compound, space group, system, theory, remark, γ_surf [J m-2]
CN4Y5(11-20) surface, R-3m, 6.9 Å thick film, HISS, doubtful: it includes the strain energy of another functional's geometry, 2.12